Simulation summary

1. Zn$_{6}$P$_{3}$As [#166]: PW91 computed band gap E$_{g}$ 0.00 eV